Simulation summary

Compound & Space group & Method & net magnetic moment μ [Bohr magnetons per atom] \\
\hline
IrPt2B3 & C2/m, monoclinic & r²SCAN & 0.00 \\